Calculated properties

Task: estimate the r²SCAN+rVV10 result for an unsupported (010) thin film of β-phase (C2/m) Ga2O3 with a thickness of 10 cation layers (indices based on a 12.2 × 3.0 × 5.8 Å unit cell, -2% in-plane biaxial strain, no adsorbates) (remark: not checked against measurements).
Answer: in-plane stress along the cell's 5.70 Å edge (of the equally strained bulk crystal, positive if tensile) -9.13 GPa, in-plane stress perpendicular to the cell's 5.70 Å edge (of the equally strained bulk crystal, positive if tensile) -6.37 GPa, in-plane shear stress magnitude along the cell's 5.70 Å edge (of the equally strained bulk crystal) 0.26 GPa, surface stress along the cell's 5.70 Å edge (positive if tensile) 0.94 N/m, surface stress perpendicular to the cell's 5.70 Å edge (positive if tensile) 1.29 N/m and magnitude of the shear surface stress along the cell's 5.70 Å edge 0.78 N/m